{"formula": "YPS4", "sg": "P21/c", "xc": "HSE06", "calculated band gap [eV]": 3.16}